Calculated properties

| Compound | Symmetry | Case | Theory | Remark | Energy of substitution [eV] |
|---|---|---|---|---|---|
| HfNb3Al2C2 | P3m1 | Sc substituting for Nb (site 2 of 3), 1 in 12 | LAK | doubtful: it includes the strain energy of another functional's geometry | -0.2 |
| 3R-GaSe | - | point defect P(Se) (site 1 of 2), doped at 1 in 14, biaxially strained by +2% in the (0001) plane | PBE+D3(BJ) | - | 1.3 |
| orthorhombic TiMo2ReS8 | Pmm2 | point defect P(S) (next to 2 Mo and 1 Ti), sublattice concentration 1/16 | PBE+D3(BJ) | - | 1.8 |
| tetragonal TiCoGa5 | P4/mmm | point defect W(Ti), sublattice concentration 1/4 | SevenNet-l3i5 (machine-learned potential) | - | 2.3 |